Calculated properties

With r2SCAN+rVV10, we obtain for the etch step (*O)SiF3 + HF(g) + H2O(g) → *OH + H2O(g) + SiF4(g) (HF breaking the last Si-O back bond, with H2O as the proton's relay; once the site has reacted with 2 HF) on α-quartz SiO2(10-10) with 7.6 vicinal silanols per nm² (1.31 nm² cell) (remark: this method missed its lab check on barriers; a higher saddle may lie on the way; a lower path may exist; the saddle covers only a later part of the step; the saddle covers only part of the step) a reverse barrier height measured from the adsorbed product state of 0.76 eV. Calculations on a C atom (bonded to 2 H and 2 C) of intact adsorbed EtCOOH on fluorinated m-HfO₂(1̄11) at a coverage of 18.3 F atoms nm⁻² (surface coverage 0.76 nm⁻²) with r2SCAN+rVV10 (remark: the surface is metastable, as it has a lower form; a bond of the surface opens) yield a shortest C–H bond length of 1.09 angstrom, a length of the longest carbon–hydrogen bond of 1.10 angstrom, a shortest C–C bond length of 1.49 angstrom, a maximum C–C bond length of 1.52 angstrom and a height relative to the topmost heavy atom of the surface before adsorption of 2.1 angstrom. Calculations on an O atom (bonded to 4 Zn at 1.91 to 1.99 Å) in non-crystalline Ga-Zn oxide of metal composition Ga:Zn = 1:5 (melt-quench model no. 5, without defects) with HSE06 on r2SCAN geometries (remark: such values missed their lab check; a learned potential made the glass) yield a ¹⁷O quadrupole coupling C_Q (eQV_zz/h) of -2.62 MHz. With G0W0@ωB97X-D3(BJ)//ωB97X-D3(BJ), we obtain for gaseous Ru(PhEt)(dmbd) (name: (2,3-dimethylbutadiene)(ethylbenzene)ruthenium) (remark: not checked against measurements) a binding energy of occupied level 1 counted down from the HOMO, degenerate levels counted once of 6.7 eV, a binding energy of occupied level 2 counted down from the HOMO, degenerate levels counted once of 7.1 eV, a binding energy of occupied level 3 counted down from the HOMO, degenerate levels counted once of 7.5 eV, a binding energy of occupied level 4 counted down from the HOMO, degenerate levels counted once of 7.8 eV, a binding energy of occupied level 5 counted down from the HOMO, degenerate levels counted once of 8.5 eV and a binding energy of occupied level 6 counted down from the HOMO, degenerate levels counted once of 9.9 eV. Calculations on bromine diffusing interstitially in Ti₂N (P4₂/mnm) (∥ [001], fastest axis) with r2SCAN+rVV10 + harmonic transition-state theory on rescaled r2SCAN geometries and vibrations (remark: not checked against measurements; the small cell strains the saddle, raising its energy; one saddle of the network is mostly a move of host atoms, with an assumed prefactor; rough, as the barrier is comparable to kT) yield a log₁₀ D (D in m²/s) at 100 °C of -8.3, a log₁₀ D (D in m²/s) at 400 °C of -7.9, a log₁₀ D (D in m²/s) at 800 °C of -7.7, a diffusion activation energy Q (from the slope of the Arrhenius plot at 400 °C) of 0.06 eV and a log10 of the diffusion pre-exponential factor D_0 (m²/s) at 400 °C of -7.5. Calculations on solid Cr(C15H39N4Si3) (C15H39N4Si3 has SMILES C[Si](C)(C)[N-]CCN(CC[N-][Si](C)(C)C)CC[N-][Si](C)(C)C) (P21/c molecular crystal with 4 formula units in the primitive unit cell) with rev-vdW-DF2 yield an average chromium–nitrogen bond length of 1.971 angstrom, an intermolecular d_min(H···H) of 2.20 angstrom, a min. intermol. C-H dist. of 2.89 angstrom and a min. intermol. Si-H dist. of 3.33 angstrom. With r²SCAN, we obtain for the 90 O atoms in amorphous Ga-Zn oxide (Ga:Zn = 1:1) (defect-free, quenched sample 3) (remark: not checked against measurements; a learned potential made the glass) an rms deviation of per-atom initial-state O 1s shifts from their mean of 0.45 eV, a lowest O 1s binding energy relative to the mean over O atoms (initial state) of -0.95 eV and a largest upward shift of the O 1s core-level binding energy from its site-averaged value (initial-state model) of 1.06 eV. With transition-state theory with Eckart tunneling on ωB97M-V//ωB97X-D3(BJ), we obtain for the gas-phase protolysis TiI4 + PH3 → Ti(PH2)I3 + HI (remark: this method missed its lab check on rates) a log10(k_∞/k_coll) at 100 °C of -24.2, a log10(k_∞/k_coll) at 200 °C of -19.8, a log10(k_∞/k_coll) at 300 °C of -16.9 and a log10(k_∞/k_coll) at 400 °C of -14.8. With rev-vdW-DF2, we obtain for the reaction CoCp(CO)2* → CoCp(CO)* + CO* on Co/Si-terminated CoSi(100) precovered with 5.1 I per nm² (1.56 nm² of surface per periodic cell) (remark: this method missed its lab check on clean surfaces' barriers) a barrier height from the adsorbed reactant to the transition state of 0.67 eV, an apparent activation barrier, referenced to the gas-phase reactant of 0.09 eV and a transition-state destabilisation relative to the clean surface, both energies referenced to the gas (positive = less stable) of 2.07 eV. Calculations on an O atom (bonded to 2 In and 1 Ga; 3.62 Å from the defect) at an O vacancy with one H 3.6 Å away (charge -1; as H on metal; the missing O was bonded to 2 In and 1 Zn; the metals nearest to the vacant site are In at 1.6 Å, In at 2.1 Å, In at 2.2 Å, Zn at 2.6 Å and Zn at 3.1 Å) in amorphous phase of In-Ga-Zn-O with 3:1:1 cation stoichiometry with HSE06 on r2SCAN geometries (remark: such values missed their lab check; a learned potential made the glass; it may ionize in a larger cell; metals trap two of the electrons, and in HSE06 such forms are almost never as stable as charge +1) yield a ¹⁷O quadrupole coupling C_Q (eQV_zz/h) of 4.49 MHz. Calculations on the gas-phase abstraction Nb((CH3)3CN)(N(CH3)2)3 + CH3 → Nb((CH3)3CN)(CH3NCH2)(N(CH3)2)2 + CH4 with transition-state theory with Eckart tunneling on ωB97M-V//ωB97X-D3(BJ) (remark: not checked against measurements) yield a log10(k_∞/k_coll) at 100 °C of -7.9, a log10(k_∞/k_coll) at 200 °C of -7.1, a log10(k_∞/k_coll) at 300 °C of -6.6 and a log10(k_∞/k_coll) at 400 °C of -6.2. Calculations on the aqueous cleavage of the Hf-O bond of Hf(OH)3-OAl(OH)2(H2O) (a cluster model of doped or mixed HfO2) by HCl (3 further explicit waters, etchant at 1 mol/L, its parts already together, direct path with no adduct) with r2SCAN-D4/SMD//B3LYP-D4 (remark: this method missed its lab check; the metal has fewer neighbors than in many solids, so may react far more easily than its film; the metal may hold too few waters; ωB97M-V's barriers on metals are below measured ones; forms with a further bridge, which can be much lower, were left out) yield a Gibbs energy of activation at 25 °C taken as the largest increase from the reactants or any preceding minimum on or off the reaction path of 53.1 kJ/mol and a log10(k_Eyring/s⁻¹) per bond at 25 °C with 1 mol/L pre-associated etchant of 3.5. With rev-vdW-DF2//r2SCAN+rVV10, we obtain for the etch step (*Ge)(*Si)(*SiF)GeF + HF(g) → (*Ge)(*Si)GeF2 + *SiHF (HF breaking the Ge-Si dimer bond) on F-terminated Si₀.₅Ge₀.₅(100)-(2×1) with one F per dimer atom (at the Ge initially bonded to F (1.75 Å), Si (2.40 Å), Si (2.47 Å) and Ge (2.44 Å), breaking its 2.47 Å bond, 1.22 nm² cell) (remark: r2SCAN+rVV10 missed its lab check on barriers; one random arrangement of the alloy) an activation energy from the adsorbed state of 1.55 eV, an E_TS (relative to separated reactants) of 1.04 eV and a reverse activation energy of 1.76 eV. With HSE, we obtain for a missing Ga atom near the Al₂O₃/Ga-terminated GaAs(001) interface (at 6.1 Å into GaAs off interface 1, the cation-terminated GaAs (001) upper face bordering Al₂O₃, with bonds to 4 As) (remark: one site in one model) a total spin moment in charge state -2 of 1 Bohr magnetons, a smallest As-As interatomic distance across the vacant site (charge state -2) of 3.66 angstrom and a highest Hirshfeld atomic spin density, on As, q = -2 of 0.33 Bohr magnetons. With harmonic transition-state theory on optB88-vdW//rev-vdW-DF2, we obtain for the reaction Ru(C6H6)(chd)* → Ru(cyclo[CH2CHCHCHCHCH])(C6H6)* + H* on Al-terminated RuAl(100) precovered with 6.2 CH3 per nm² (1.61 nm² cell, chd: 1,3-cyclohexadiene) (remark: the same calculation in rev-vdW-DF2 missed its lab check on clean surfaces' barriers; any barrier to entering the layer is left out; may be too fast, as any rise to the separated fragments isn't counted) a log10 of the unblocked reaction probability per gas-surface encounter at 300 °C (no blocking by the layer) of -3.3. With RPBE on rescaled r2SCAN geometries, we obtain for a free-standing 0.95 nm diameter [2-1-10] nanowire of Al3Ir (P63/mmc) (20 atoms per repeat, as Al15Ir5) (remark: this method missed its lab check on elements' work functions) a Φ of 4.28 eV. Calculations on a Zn atom (bonded to 4 O; 3.01 Å from the defect) at interstitial H (charge -1; as a hydroxyl; nearest metals Zn at 2.4 Å, In at 2.6 Å, Ga at 2.6 Å, Ga at 2.6 Å and Zn at 2.7 Å) in amorphous phase of In-Ga-Zn-O with 1:3:6 cation stoichiometry with r²SCAN (remark: such values missed their lab check; a learned potential made the glass; metals trap two of the electrons, and in HSE06 such forms are almost never as stable as charge +1) yield a C_Q(⁶⁷Zn) of 18.7 MHz and a η_Q of 0.55. Calculations on the •Ga≡N3 defect near the SiO₂/GaN(11̄00) interface (0.7 Å into the GaN from interface 2, total charge 0, reaction: Ga• + HF → Ga-F + H) with LC-ωPBE (remark: one path at one site in one model; an end point may not be fully relaxed; more than one step, with one saddle converged; not checked against measurements) yield an E_TS − E_IS of 1.79 eV and a reverse activation energy of 1.15 eV. With PBEsol on rescaled r2SCAN geometries, we obtain for the V_Mo–H complex in MoSi₂ (I4/mmm) (hydrogen with 1 Si in its first coordination shell) (remark: not checked against measurements) a binding energy E_b between the vacancy and the H interstitial (zero-point vibrations omitted, positive if binding is favourable) of 0.54 eV and a zero-point-corrected vacancy binding energy E_bind of interstitial H (ZPE from r2SCAN, positive when binding is favorable) of 0.57 eV. Calculations on C54-type TiSi₂(001), clean and reconstructed, after I adsorption at 3.8 nm⁻² (simulation cell with a 1.57 nm² cross-section parallel to the surface) with r2SCAN+rVV10 (remark: a rebuilt layer, which a real surface needn't reach; r2SCAN+rVV10's magnetism here may be an artefact) yield a pre-modification mean Bader charge of surface Ti that becomes bonded to 1 added I of 1.26 e, a mean QTAIM (Bader) atomic charge of surface Ti in the modified surface, 1 added I attached of 1.32 e, a pre-modification mean length of intact back-bonds to Si and Ti at surface Ti sites that receive 1 added I of 2.637 angstrom and a mean back-bond length after the modification step for surface titanium bearing 1 added I (intact bonds to silicon and titanium only) of 2.687 angstrom. With HSE, we obtain for Al on Si's site next to Al on Si's site in Si2N2O (Cmc21) (charge 0, spin 1, about C1 symmetry, nucleus: Si with 1 O at 1.61 Å and 3 N at 1.70 to 1.76 Å, 4.35 Å from the atom with the most spin) (remark: the isotropic part lacks core polarization) a ²⁹Si a_iso of 12.4 MHz and an anisotropic part b of the silicon-29 hyperfine interaction (where A∥ = a + 2b) of -0.13 MHz. With r²SCAN, we obtain for interstitial B in TiAlN2 (I41/amd) (most stable site, B next to 3 N and 1 Al) a closest B-N contact of 1.53 angstrom, a closest B-Al contact of 1.92 angstrom and a distance between the B atom and the closest Al site of the perfect lattice of 1.31 angstrom. With r2SCAN+rVV10, we obtain for 4H-SiC(0001̄):H (1 ML H on the top C layer) after substitution of 9.2 H nm⁻² by I (simulation cell with a 0.98 nm² cross-section parallel to the surface) (remark: from a provisional projection; on the hexagonally stacked one of this polytype's two terraces; this coverage is unstable against its neighbours, or a lower structure was missed) a ⟨ICOHP⟩ of I–C bonds, added I bound to 1 C of -4.35 eV and a mean I-C bond order (ICOBI) for added I bonded to 1 C of 0.87. Calculations on dissociation of adsorbed AlH(CH₃) into Al(CH₃)* and H* on Al-terminated NiAl(100) with RPBE//rev-vdW-DF2 yield a barrier height from the adsorbed reactant to the transition state of 0.35 eV. Calculations on a tantalum dopant on a boron site (Ta(B)) in cubic BAs with HSE (remark: unreliable, as a larger cell changes the relaxation energy greatly) yield a d_FC (electron capture, initial charge state +1) of 0.08 eV. Calculations on a niobium dopant on a lithium site (Nb(Li)) in LiNbO3-type LiTaO₃ with r²SCAN yield a Bader charge on Nb for defect charge state q = +4 of 2.88 e, a Bader charge on Nb for defect charge state q = +3 of 2.53 e, a Bader charge on Nb for defect charge state q = -1 of 1.54 e and a Bader charge on Nb for defect charge state q = -2 of 1.35 e. With PW6B95-D3(BJ)//ωB97X-D3(BJ), we obtain for the product-complex minimum on the gas-phase potential energy surface for the protolysis Ni(CH₂CHCH₂)₂ + CH₃CH₂OH → Ni(CH₂CHCH₂)(CH₃CH₂O) + CH₃CHCH₂ (singlet spin state) (remark: not checked against measurements) a 298 K enthalpy referenced to the isolated reactants of -9.5 kJ/mol. Calculations on the gas-phase abstraction SiH(CH3)3 + CH3 → SiH(CH2)(CH3)2 + CH4 with PW6B95-D3(BJ)//ωB97X-D3(BJ) (remark: the same calculation in ωB97M-V missed its lab check on activation energies) yield a H(TS) − H(separated reactants) at 298 K on the doublet (S = 1/2) surface of 41.0 kJ/mol. Calculations on an O atom (bonded to 2 In and 2 Zn; 2.92 Å from the defect) at interstitial H (charge -1; as a hydroxyl; nearest metals Zn at 2.4 Å, Zn at 2.5 Å, Zn at 2.6 Å, Zn at 2.8 Å and In at 3.3 Å) in non-crystalline In-Zn oxide of metal composition In:Zn = 1:1 with HSE06 on r2SCAN geometries (remark: such values missed their lab check; a learned potential made the glass; it may ionize in a larger cell; metals trap two of the electrons, and in HSE06 such forms are almost never as stable as charge +1) yield a ¹⁷O quadrupole coupling C_Q (eQV_zz/h) of 2.87 MHz. With optB88-vdW//rev-vdW-DF2, we obtain for the reaction SiH3CH3* → SiH2CH3* + H* on Si-terminated tetragonal WSi2(112) precovered with 18.5 W per nm² (1.24 nm² cell) (remark: the same calculation in rev-vdW-DF2 missed its lab check on clean surfaces' barriers; an adsorbed state may be short-lived; the barrier may be far too high, as the path may not begin at the reactant's lowest pose; the layer is metastable; the barrier may be far too high, as the top wasn't joined to the reactant; no saddle, as the path falls straight to the products) an E_max(proposed path) − E(separately adsorbed products) of 1.63 eV. With HSE06 on r2SCAN geometries, we obtain for an O atom (bonded to 1 In, 1 Ga and 1 Zn at 1.88 to 2.04 Å) in amorphous In-Ga-Zn oxide (In:Ga:Zn = 1:4:1) (defect-free, quenched sample 7) (remark: such values missed their lab check; a learned potential made the glass) a ¹⁷O quadrupole coupling C_Q (eQV_zz/h) of 4.48 MHz. With transition-state theory on r2SCAN+rVV10, we obtain for the reaction AsHC(CH3)3* → AsH* + H* + CH2C(CH3)2(g) (β-hydride elimination; the group's β H atom goes to a surface P atom that is bonded to its site) at two bonded surface atoms (In-AsHC(CH3)3 and P-H) on otherwise clean InP(110) (1.47 nm² cell) (remark: not checked against measurements; a lower path may exist) a log10 of the rate coefficient for crossing the barrier, in s⁻¹, at 400 °C of -4.2, a log10 of the rate coefficient for crossing the barrier, in s⁻¹, at 550 °C of -0.7 and a log10 of the rate coefficient for crossing the barrier, in s⁻¹, at 700 °C of 1.7.